Calculations on the 11 O atoms (those within 4 Å of the defect) at an O vacancy (charge +2; the missing O was bonded to 4 In; nearest metals In at 2.3 Å, In at 2.5 Å, In at 2.5 Å, In at 2.7 Å and In at 3.7 Å) in amorphous In$_2$O$_3$ with DFT (r2SCAN) (remark: not checked against measurements; a learned potential made the glass; without the cell's charged background, about 0.2 eV higher per unit of positive charge) yield an initial-state ⟨E$_B$(defect) − E$_B$(no defect)⟩ for the O 1s level of the same atoms of 0.17 eV. With DFT (r2SCAN), we obtain for the 11 O atoms (those within 4 Å of the defect) at an O vacancy (charge 0; the missing O was bonded to 1 Ga and 2 Zn; nearest metals Zn at 1.4 Å, Ga at 1.7 Å, Zn at 1.9 Å, Ga at 3.1 Å and Ga at 3.4 Å) in amorphous Ga-Zn oxide (Ga:Zn = 1:1) (remark: not checked against measurements; a learned potential made the glass) an initial-state ⟨E$_B$(defect) − E$_B$(no defect)⟩ for the O 1s level of the same atoms of -0.09 eV. Calculations on the 13 O atoms (those within 4 Å of the defect) at an O vacancy (charge 0; the missing O was bonded to 1 In and 2 Ga; nearest metals In at 1.7 Å, Ga at 1.8 Å, Ga at 2.8 Å, Ga at 3.1 Å and In at 3.3 Å) in amorphous In-Ga oxide (In:Ga = 1:2) with DFT (r2SCAN) (remark: not checked against measurements; a learned potential made the glass; includes a lasting rearrangement of the glass) yield an initial-state ⟨E$_B$(defect) − E$_B$(no defect)⟩ for the O 1s level of the same atoms of -0.11 eV. Calculations on the 12 O atoms (those within 4 Å of the defect) at an O vacancy (charge +2; the missing O was bonded to 3 In; nearest metals In at 2.3 Å, In at 2.7 Å, In at 2.8 Å, Zn at 2.9 Å and Zn at 3.0 Å) in indium zinc oxide (amorphous, 2 In per 1 Zn) with DFT (r2SCAN) (remark: not checked against measurements; a learned potential made the glass; includes a lasting rearrangement of the glass; without the cell's charged background, about 0.2 eV higher per unit of positive charge) yield an initial-state ⟨E$_B$(defect) − E$_B$(no defect)⟩ for the O 1s level of the same atoms of 0.28 eV. With DFT (r2SCAN), we obtain for the 9 O atoms (those within 4 Å of the defect) at an O vacancy (charge +2; the missing O was bonded to 2 Ga; nearest metals Ga at 2.7 Å, Ga at 2.7 Å, Ga at 2.9 Å, Ga at 2.9 Å and Ga at 3.4 Å) in amorphous In-Ga oxide (In:Ga = 1:5) (remark: not checked against measurements; a learned potential made the glass; includes a lasting rearrangement of the glass; without the cell's charged background, about 0.2 eV higher per unit of positive charge) an initial-state ⟨E$_B$(defect) − E$_B$(no defect)⟩ for the O 1s level of the same atoms of -0.39 eV. With DFT (r2SCAN), we obtain for the 11 O atoms (those within 4 Å of the defect) at an O vacancy (charge 0; the missing O was bonded to 2 In and 2 Zn; nearest metals Zn at 1.4 Å, In at 1.8 Å, Zn at 1.9 Å, In at 2.5 Å and In at 3.5 Å) in amorphous In-Ga-Zn oxide (In:Ga:Zn = 2:1:3) (remark: not checked against measurements; a learned potential made the glass) an initial-state ⟨E$_B$(defect) − E$_B$(no defect)⟩ for the O 1s level of the same atoms of -0.08 eV.